- Ga2SeS (Cm): r²SCAN+D3(BJ) volume 23.1 A^3/atom
- Au2SnSb (R3m): r2SCAN meta-GGA formation energy per atom -0.02 eV/atom
- Nb2Te (P4/nmm), iodine incorporated on the tellurium sublattice, 1 in 8: DFT-LDA N(E) within ~0.4 eV of EF 0.713 states/eV per atom
- Ti2AlC (R3m), neutral Al-on-Ti antisite (site 1 of 2), 64-atom cell: optB88-vdW N(E) within ~0.4 eV of EF 0.465 states/eV per atom
- Zn6CdTe7 (R3m), neutral tellurium vacancy (site 5 of 7), 42-atom cell, from the pure elements: mBEEF (remark: doubtful: it includes the strain energy of another functional's geometry) E_f 3.16 eV
- MoNbS4, 2D slab, under +4% of biaxial strain in its plane: GFN1-xTB (tight binding) N(E) within ~0.4 eV of EF 0.752 states/eV per atom
- CdBa(110) (Pm-3m), 11.7 Å film: TASK work function 1.87 eV
- IrCuZnGa (I-4m2), (100) surface, 5.7 Å film: r2SCAN meta-GGA surface energy γ 1.64 J/m^2
- Pt2Fe (P63/mmc): PBEsol+DMFT maximum dynamically screened moment of a d shell in the paramagnetic state 2.849 μB, largest instantaneous d-shell moment m_inst 2.998 μB
- AuPtK5O2 (P4/mmm), neutral potassium vacancy (14-fold site), 36-atom cell: r2SCAN meta-GGA average outward relaxation of the first-neighbor shell around the defect 0.111 angstrom, max. displacement of host atoms 0.200 angstrom
- Sn5Cu6Au (Pm), neutral tin antisite on the copper site (next to 1 Au, 2 Cu and 5 Sn), 24-atom cell: r²SCAN+rVV10+SOC N(E) within ~0.4 eV of EF 0.323 states/eV per atom
- HfRhPdSn (F-43m), (110) surface, 4.6 Å film: r2SCAN meta-GGA work function 4.09 eV
- barite (barium sulfate), (100)-oriented surface, 4.4 Å film: r²SCAN+D3(BJ)-ATM ionisation energy 6.93 eV
- Al3Ag4(11-20) (R-3m), 5.8 Å film: SCAN+rVV10 (remark: doubtful: it includes the strain energy of another functional's geometry) surface energy γ 1.22 J/m^2
- CrTl2AgCl6 (C2/m), neutral chlorine self-interstitial, 30-atom cell: r2SCAN meta-GGA total spin moment per cell 8 μB, maximum local spin moment 2.742 μB
- Rh2Co6Ru (Immm): MACE-MPA-0 (machine-learned potential) VRH shear modulus G 107.8 GPa, VRH Young's modulus 275.4 GPa, Γ-point frequency of the computational cell's topmost phonon branch 216.7 cm⁻¹, enthalpy of mixing ΔH_mix from the I4/mmm end members RuRh8 and RuCo8 40.92 meV per atom, ν (Hill average) 0.278, aggregate compressional wave velocity VP 5.929 km s⁻¹